Simulation summary

According to HSE06 hybrid DFT, the iridium interstitial (Ir_i) in monoclinic hafnia (net spin 1 μB at charge 0 and 0 μB at charge -1, in a metastable form at charge -1) (remark: one charge is never the lowest (negative U); such energies were too low in their lab check) has a vertical PL energy, conduction band electron captured by the defect at q = 0 of 0.35 eV and an E_abs for electron photoemission to the conduction band from q = -1 (vertical) of 3.00 eV. At the rev-vdW-DF2 level, Pd2Zn [Pnma] shows a V/N of 14.5 Å³/atom. According to HSE06+rVV10 on r²SCAN+rVV10 geometries, one In atom on free-standing monolayer 1H-MoS2 with one S vacancy in the upper face (remark: not checked against measurements) has a through-sheet diffusion barrier from above, starting at the landing site of 6.42 eV and a bottom-to-top penetration barrier (Eb) from the as-landed adsorbed state of 5.95 eV. According to ωB97M-V//ωB97X-D3(BJ), the gas-phase dissociation Nb(OEt)3 → Nb(OEt)2 + OEt (remark: not checked against measurements; a structure keeps a stray imaginary mode) has a bond dissociation energy at 0 K of 4.19 eV. According to ωB97X-D3(BJ), gaseous NiCl2(SMe2)⁺ (doublet, cation of: dichloro(dimethyl sulfide)nickel) (remark: a ground state's spin is unsure) has a center-to-ligand Ni-Cl separation of 2.051 angstrom, a r(Ni-S) of 2.182 angstrom, an angle subtended at Ni by two Cl atoms of 170 degrees, a smallest ∠(Cl–Ni–S) of 92 degrees and a ∠(Cl–Ni–S)_max of 98 degrees. According to RPBE, Al-site W at the [1-10] symmetric tilt Σ3 (112) grain boundary in CsCl-type NiAl (one solute atom per 0.80 nm²) (remark: not checked against measurements) has a Rice-Wang embrittlement energy per solute atom, signed negative for embrittlers and positive for cohesion enhancers, solute at its lowest-energy site on either fracture surface of -0.22 eV. According to a mean-field microkinetic model on RPBE//rev-vdW-DF2 (worse than guessing on published processes), Al3Ta thermal ALD with alternating TaI5 and AlH(CH3)2 pulses, TaI5 first, on Al-terminated Al3Ta(110) (doses: 10 Pa for 2 s then 100 Pa for 10 s, with 5 s purges) (remark: this model missed its lab check; growth from the precursor alone may be false; growth; the co-reactant alone keeps depositing its own metal) has a net GPC (Al, 200 °C) of 10 atoms/nm² and a net GPC (Ta, 200 °C) of 4.3 atoms/nm². At the r2SCAN meta-GGA level, wurtzite Al0.75Sc0.25N with La on 16.7% of the cation sites (stress-free, one quasi-random Al28Sc12La8N48 cell) (remark: the same calculation in r2SCAN+rVV10 missed its lab check) shows an in-plane optical dielectric constant (perpendicular to c) of 5.65 and an ε∞ (E ∥ c) of 5.76. At the r²SCAN+rVV10 level, TiCl4 adsorbed on a full inhibitor layer of acetylacetone (enol) (bound by Hacac + NH2* → C5H7O2* + NH3; 3.4 per nm²), less one molecule per cell, on a-Si3N4 slab terminated by NH2 (4.3 nm⁻²) and NH (4.3 nm⁻²) (1.16 nm² cell) (remark: not checked against measurements; one patch of a glass that a learned potential made; the slab has a lower form) shows a molecular ΔE_ads (negative for binding) of -1.12 eV. According to RPBE//rev-vdW-DF2, the SiClCH3* fragmentation step giving CH3* + SiCl* on a NiSi(111) slab with an Ni/Si mixed termination (remark: not checked against measurements) has a ΔE of reaction with adsorbates at infinite separation of -0.69 eV. At the PBE0-D3(BJ) on r²SCAN+rVV10 geometries level, the reaction Si-H + NH3 → Si-NH2 + H2 of one molecule with one Si-H bond in hydrogenated amorphous silicon nitride (SiN:H) with 20% H (modelled as Si44N62H26) (at one 1.46 Å bond picked as typical, with the attacked Si bonded to 1 H and 3 N, and the leaving H to 1 Si) (remark: the glass is a bond-switching model) shows a calculated zone-center band gap of the bare supercell before adding the molecule of 5.20 eV, a calculated supercell band gap at Γ with the unreacted molecule nearby of 5.20 eV, a calculated transition-state band gap at Γ of 5.16 eV and a calculated Γ-point band gap of the product supercell of 5.18 eV. According to ωB97M-V/SMD//B3LYP-D4, the second intermediate in the aqueous cleavage of the Si-O bond of SiH(OSiH3)2-OSiH3 (a cluster model of hydrogen silsesquioxane) by HF with H3O⁺ (3 further explicit waters, etchant at 1 mol/L, its parts already together, associative path; at this point: adduct) has a Wiberg bond order between the central Si and the leaving O of 0.32, an IAO partial charge of the central Si of 1.67 e, an intrinsic atomic orbital (IAO) charge of the departing oxygen of -0.85 e and a Wiberg bond index of the newly formed Si–F bond of 0.51. According to scalar-relativistic r²SCAN, the Ga–Kr pair (neutral atoms, isolated) (lowest electronic state found, the interaction energy over the bare nuclei's repulsion) (remark: not checked against measurements) has a Coulomb screening function at an internuclear distance of 3.25 Å of -8.19e-07. At the RPBE level, the Σ = 3 (11-1)/(-1-15)[1-10] asymmetrical tilt boundary in CsCl-type IrAl (remark: not checked against measurements) shows a γGB of 0.718 J/m^2. At the RPBE level, a single W adatom on Ru(0001) with Sn in a quarter of its top layer (remark: the same calculation in r2SCAN+rVV10 missed its lab check on metal adatoms; the added element's arrangement is assumed) shows an adsorption energy relative to the free atom (negative = bound) of -5.761 eV. At the RPBE//r²SCAN+rVV10 level, the reaction ZrI3* + F* + SiI4(g) → ZrI4* + SiFI3(g) at a top Zr atom (originally bonded to 6 F) on β-ZrF4(100) (1.54 nm² cell) (remark: not checked against measurements) shows a reaction energy of the ligand uptake step of -0.58 eV. At the r²SCAN+rVV10//rev-vdW-DF2 level, CCHCH2CCCHC on Ir(111) (remark: the same calculation in rev-vdW-DF2 missed its lab check) shows a formation energy relative to CH4(g) and H2(g) of 7.52 eV. At the harmonic transition-state theory on RPBE//rev-vdW-DF2 level, *MoOCl4 → *MoCl4 + *O on Mo(110) predosed with chlorine to 5.3 atoms nm⁻² (1.12 nm² cell) (remark: the layer rearranges into a higher form than its reference, and a lower one may exist; it may split as it lands; the saddle has no imaginary mode on a rigid slab; the barrier may be too low, as DFT didn't follow the whole path) shows a log10 of the forward rate constant in s⁻¹ at 200 °C of 7.2, a log10 of the forward rate constant in s⁻¹ at 300 °C of 8.1, a log10 of the forward rate constant in s⁻¹ at 400 °C of 8.8 and a log10 of the reverse rate constant in s⁻¹ at 300 °C, per site at unit coverages of 2.2. According to r2SCAN meta-GGA, charge-compensated wurtzite GaN with 2.08% of the cation sites and 2.08% of the N sites vacant (stress-free, Ga47N47 cell) (remark: the same calculation in HSE06 missed its lab check) has a calculated band gap (counting any defect levels) of 0.90 eV. At the RPBE//rev-vdW-DF2 level, the (1 3 1) face of titanium disilicide (TiSi2) [Fddd] (outer planes as cut: TiSi2/TiSi/Si/TiSi2 at depths of 0.0/1.7/1.8/2.3 Å, axes: 4.8 × 8.3 × 8.5 Å) (remark: not checked against measurements; the surface reconstructs far from this termination) shows a surface energy σ of 1.89 J/m^2. According to scalar-relativistic Hartree-Fock, the N–O pair (neutral atoms, isolated) (lowest electronic state found, head-on collision, by centre-of-mass energy) (remark: not checked against measurements) has an apsis of the collision at 1000 eV of 0.2328 angstrom and an apsis of the collision at 3000 eV of 0.1282 angstrom. According to PBE0-D3(BJ)/SMD//B3LYP-D4, Si–H bond oxidation in SiF3-H by aqueous HO2⁻ (3 further explicit waters, etchant at 1 mol/L, multistep oxidation) (remark: this method missed its lab check) has a Gibbs free energy barrier at 25 °C (largest rise from the reactants or any preceding minimum, including off-path minima) of 64.5 kJ/mol and a log10 of the Eyring rate constant per bond (s⁻¹) at 25 °C and 1 M etchant of 1.5. At the HSE06 ΔSCF on r²SCAN+rVV10 geometries level, an O atom (in ClMoO2; bonded to Mo; accepting an H bond from O; one of 2 alike) of the adsorbed product of the step O-SiMe3* + MoO2Cl2 → O-MoO2Cl* + SiMe3Cl (earlier: SiMe3(NMe2) binds at O-H and loses NMe2 as HNMe2) on α-cristobalite SiO2(101) with 4.9 single silanols per nm² (coverage 0.61 per nm²) (remark: not checked against measurements; the product may have lower forms) shows an O 1s core-electron binding energy shift (ΔCEBE) relative to O bound to Mo in an isolated MoO2Cl2 molecule of -1.16 eV. According to r²SCAN+rVV10, a free-standing (100) film of 6 cation layers cut from monoclinic (P21/c) Hf0.5Zr0.5O2 (Hf and Zr in alternate planes, with 4 H2O taken up on each face per 27 Å² cell) (remark: not checked against measurements; some molecules are loosely bound and turn easily; sensitive to the arrangement of H) has a ⟨dM–O⟩ for μ_4-O at the higher-E_vac surface of 2.18 angstrom, a mean QTAIM charge of O coordinated by 4 cations at the surface with the higher vacuum level of -1.35 e, a mean bond distance of OH attached to 1 cation on the side with the higher vacuum level of 2.02 angstrom, an average net Bader charge of OH with 1 cation neighbor at the higher-vacuum-level surface of -0.66 e, a mean bond length of OH with 2 nearest-neighbour cations at the face of higher vacuum energy of 2.12 angstrom and a ⟨q_Bader⟩ for OH coordinated by 2 cations on the higher-E_vac surface of -0.67 e. At the B2GP-PLYP-D3(BJ)//ωB97X-D3(BJ) level, the gas-phase dissociation Ta(NtBu)(OH) → Ta(OH) + NtBu (remark: not checked against measurements; spin-contaminated) shows a bond dissociation energy at 0 K of 6.42 eV. At the LAK with a full core hole on r²SCAN geometries level, an O atom (neighbours Zn at 2.02 Å (which has 5 O), In at 2.12 Å (5 O), In at 2.19 Å (6 O), In at 2.23 Å (6 O); 2.54 Å from the defect) at an O vacancy (charge 0; the missing O was bonded to 4 In; nearest metals In at 1.7 Å, In at 2.3 Å, In at 2.6 Å, In at 2.7 Å and Ga at 3.4 Å) in amorphous phase of In-Ga-Zn-O with 10:1:1 cation stoichiometry (1 eV broadening, energy scale calibrated to ZnO's measured peak) (remark: such values missed their lab check; a learned potential made the glass; it may ionize in a larger cell) shows an O K-edge XANES onset energy at σ = 0.25 Mb of 531.31 eV, an intensity-weighted mean energy of the O K-edge absorption (528–548 eV) of 538.40 eV, a X-ray absorption peak energy Ep (O K edge, 1st of 3 peaks) of 534.6 eV, an energy of the 2nd of 3 peaks in the O K-edge XANES of 539.6 eV and a hν at O K-edge XAS peak 3 of 3 of 544.3 eV. According to LDA on r²SCAN+rVV10 geometries, a free-standing (011) film of 8 cation layers cut from monoclinic (P21/c) ZrO2 (with 3 HCl taken up on each face per 38 Å² cell) (remark: not checked against measurements) has a surface energy σ (mean of both faces, relative to the crystal and free HCl at 0 K) of -0.60 J/m^2, an E_rel w.r.t. monoclinic P21/c bulk and HCl(g) at 0 K of -176.8 meV per cation and a total-energy change on adsorption per HCl added to the pristine slab (negative if stabilizing) of -1.805 eV. At the PBEsol + dilute-defect thermodynamics with r²SCAN vibrations level, a rhodium antisite on the silicon site (Rh_Si) in rhodium silicide (RhSi) [P213] (remark: not checked against measurements) shows a log₁₀ of the thermal-equilibrium defect concentration per lattice site at 400 °C at exact stoichiometry of -13.5, a lg cd at thermal equilibrium, 400 °C, +0.2 at.% Rh off stoichiometry, cd per lattice site of -2.7 and a lg cd at thermal equilibrium, 400 °C, +0.2 at.% Si off stoichiometry, cd per lattice site of -27.1. According to CCSD(T)//ωB97X-D3(BJ), the gas-phase dissociative electron attachment e⁻ + SO2Cl2 → SO2Cl⁻ + Cl (remark: not checked against measurements) has an Eth (thermochemical, 0 K) of -1.63 eV. According to ωB97M-V//ωB97X-D3(BJ), the gas-phase dissociation Se(vinyl)Cl⁺ → SeCl + C2H3⁺ (remark: not checked against measurements) has an E_diss at 0 K of 2.91 eV. At the scalar-relativistic r²SCAN level, the Mg–Rb pair (neutral atoms, isolated) (lowest electronic state found, relative to the separate atoms) (remark: not checked against measurements) shows an interaction potential at an internuclear distance of 1.8 Å of 7.540 eV, an interaction potential at an internuclear distance of 2 Å of 4.625 eV, an interaction potential at an internuclear distance of 2.2 Å of 2.983 eV, an interaction potential at an internuclear distance of 2.4 Å of 1.972 eV, an interaction potential at an internuclear distance of 2.6 Å of 1.320 eV and an interaction potential at an internuclear distance of 2.8 Å of 0.797 eV. At the r²SCAN + transition-state theory level, O-vacancy defect in amorphous InGaZnO4 (mean over samples) (remark: a learned potential made the glass; not checked against measurements) shows a lg(D / cm² s⁻¹) at 100 °C for q = +2 of -19.1, a lg(D / cm² s⁻¹) at 200 °C for q = +2 of -15.4, a lg(D / cm² s⁻¹) at 300 °C for q = +2 of -12.9 and a lg(D / cm² s⁻¹) at 400 °C for q = +2 of -11.3.